Computed values

We ran DFT (PBEsol) on Fe replacing vanadium (Fe_V) in Cs2VF6 (space group No. 225) (substitution level 1/4) and found that its energy of substitution is 3.71 eV.